Calculated properties

With optB88-vdW//rev-vdW-DF2, we obtain for SiH$_2$F$_2$(a) → SiHF$_2$(a) + H(a) on the Mo(110) facet (remark: the same calculation in rev-vdW-DF2 missed its lab check; it probably has a faster way to split) a forward barrier E$_a$,fwd, referenced to the adsorbed reactant of 0.03 eV and an energy of the activated complex relative to the reactant in the gas phase of -1.94 eV. With ωB97X-D3(BJ), we obtain for gaseous AlMe2(NHtBu)⁺ (doublet, cation of: (tert-butylamido)dimethylaluminium) a distance from the aluminum centre to a ligand carbon atom of 1.924 angstrom, an Al–N separation of 1.941 angstrom, an angle between two Al–C bonds of 137 degrees, a θ$_{min}$(C–Al–N) of 111 degrees and a widest C–Al–N angle of 112 degrees. With HSE06 + Boltzmann transport with a constant mean free path, we obtain for hexagonal Ga$_4$YLi in P-6m2 (structure optimized with r2SCAN) (remark: the same calculation in r2SCAN missed its lab check; the mean Hall coefficient's sign depends on the scattering that is assumed) an ordinary Hall coefficient for B ∥ a and ω$_{cτ}$ ≪ 1 at 295 K (R$_H$ < 0 for electrons) of -44.3 ×10⁻¹⁰ m³/C, a R$_H$ (ordinary, B → 0, B ∥ c, T = 295 K, negative if electron-like) of 7.91 ×10⁻¹⁰ m³/C and an ordinary R$_H$ at 295 K (low-field limit, directional average, negative if electron-like) of -26.9 ×10⁻¹⁰ m³/C. With HSE06, we obtain for an O atom (bonded to 3 Hf at 2.02 to 2.09 Å; 2.9 Å from the defect's centre; 3.2 Å into the monoclinic HfO2 from the interface) at an O vacancy with added 2 H (charge -2; 1.2 Å into the monoclinic HfO2 from the interface) in a stack of monoclinic HfO2(001) on amorphous SiO2 (remark: one small model of the interface) a net charge on O from ground-state IAO population analysis of -0.72 e. Calculations on Ca-doped monoclinic HfO$_2$ (P21/c) with Ca on 3.12% of cation sites and charge-compensating vacancies on 1.56% of O sites (Hf$_{31}$CaO$_{63}$ SQS supercell, one configuration, matched to the polar phase's (111) plane at 0% biaxial strain, own lowest-energy orientation) with GGA-PBEsol (remark: not checked against measurements; the monoclinic phase is strongly distorted) yield an energy difference from the polar Pca2_1 film, E − E$_{film}$(Pca2_1) of 37.8 meV per formula unit. With B2GP-PLYP-D3(BJ)//ωB97X-D3(BJ), we obtain for the gas-phase dissociative ionization e⁻ + Y(MeCp)3 → Y(MeCp)2 + MeCp⁺ + 2 e⁻ (remark: not checked against measurements; a ground state's spin is unsure) a thermochemical threshold at 0 K of 12.07 eV. Calculations on the acid ionization of [Cr(NH$_3$)$_3$(H$_2$O)$_3$]³⁺ in water to H⁺ and the conjugate base [Cr(NH$_3$)$_3$(OH)(H$_2$O)$_2$]²⁺ with ωB97M-V/C-PCM//B3LYP-D4 with no outer waters and a literature proton hydration energy (remark: the same calculation in ωB97M-V/SMD missed its lab check) yield an acid dissociation exponent at 25 °C of -7.2. With ωB97M-V/SMD//B3LYP-D4, we obtain for the second transition state in the aqueous oxidation of the Ga-As bond of Ga(OH)2(H2O)-AsH2 (a cluster model of GaAs) by H2O2 (2 further explicit waters, etchant at 1 mol/L, multistep oxidation; at this point: Ga-O forms and Ga-As breaks) a Wiberg index of the scissile Ga–As bond to the leaving group of 0.60, an IAO net charge q(Ga) of the central atom of 1.17 e, a partial charge on the leaving arsenic from intrinsic atomic orbital analysis of 0.83 e and a Wiberg bond order (WBO) of the forming gallium–oxygen bond of 0.11. Calculations on one impact of a neutral 14 eV Ar atom on (0001) graphite surface (45° off normal, 0 K slab, initial line of flight 1.47 and 0.92 Å from two outermost-layer C atoms) with r2SCAN molecular dynamics (remark: one trajectory, not a mean) yield a kinetic energy of the atoms remaining in or on the target in the last MD frame (176 fs) of 4.32 eV, a ΔE$_{pot}$(t$_{end}$ = 176 fs) of 2.30 eV and an energy dissipated by the damping representing the surrounding solid by the end of the 176 fs run of 1.40 eV. With r2SCAN+rVV10, we obtain for Hf$_{0.5}$Zr$_{0.5}$O$_2$ (Pca2₁) ((001) film with ε$_{xx}$ = ε$_{yy}$ = +1% in the film plane, one quasirandom Hf$_{16}$Zr$_{16}$O$_{64}$ supercell, monodomain, index 1 for the long axis, index 3 for the polarization direction relative to fluorite) (remark: not checked against measurements) an elastic modulus C44 of 91 GPa, an elastic modulus C55 of 87 GPa and an elastic modulus C66 of 124 GPa. With r²SCAN, we obtain for the La-vacancy pair (La$_{\mathrm{Hf}}$–v$_{\mathrm{O}}$) in monoclinic HfO$_2$ in P2$_1$/c (on O bonded to 3 Hf at 2.08 Å on average, magnetization 1 μB per cell at charge 0 and 0 μB per cell at charge -1) (remark: this method missed its lab check) a (0/-) level relative to the valence band maximum of 3.87 eV and a (0/-) level's depth below the conduction band minimum of 0.71 eV. Calculations on the gas-phase reaction MoO2I → MoO2 + I with a collision-limit estimate on PBE0-D3(BJ) with Lindemann falloff (remark: not checked against measurements) yield an upper-limit log10 k (k in s⁻¹) at 300 °C with 100 Pa of N$_2$ as bath gas of -15.3.